DFT results

compound; space group; case; functional; remark; result
RbLaSe2; R-3m; (11-20) surface, 4.4 Å film; HSEsol; doubtful: it includes the strain energy of another functional's geometry; surface energy 0.5 J/m²
SnInCu3Pd4; Cm, monoclinic; -; LDA; doubtful: it includes the strain energy of another functional's geometry; formation energy -0.3 eV per atom
V3NbO8; Pm, monoclinic; -; GGA-PBEsol; -; formation energy -2.4 eV per atom
CdClI; P2_1/m, monoclinic; sheet, 3 layers; rVV10; -; ionization potential 6.4 eV
(100)-oriented AlAg8 surface; I4/mmm, tetragonal; 17.1 Å film; HSE06; -; calculated band gap 0.0 eV
BaGa2Si2; Cmcm; (110) surface, 11.9 Å film; r²SCAN; doubtful; density of states within about 0.2 eV of the Fermi level 0.278 states/eV per atom
Cu2B2S3Se; C2, monoclinic; As substitutional on S (AsS) (site 2 of 2), 1 in 12; LDA; doubtful: the moment doesn't fit the electron count, so bands are partly filled on this k-mesh; "net spin moment of the cell 0.891 μB; largest spin moment on one atom 0.329 μB"
(010)-oriented K3F2Br surface; Immm, orthorhombic; 13.1 Å film; HSE12; -; calculated smallest direct gap 5.198 eV
NpOS; P4/nmm, tetragonal; -; r²SCAN; doubtful; "density of states within about 0.4 eV of the Fermi level 0.802 states/eV per atom; spin polarisation near the Fermi level 99.39 %"
Cd5B3O9Cl; Cm; neutral Cd interstitial, 36-atom cell, from the pure elements; GGA-PBEsol; -; formation energy 3.5 eV
(100)-oriented Sn2PbS2Se surface; Cmc2_1, orthorhombic; 11.3 Å film; GGA-PBEsol; -; ionization potential 4.5 eV
keatite (SiO2); P4_32_12, tetragonal; Ga substitutional on Si (GaSi) (site 1 of 2), 1 in 12; r²SCAN; -; "net spin moment of the cell 1 μB; largest spin moment on one atom 0.147 μB"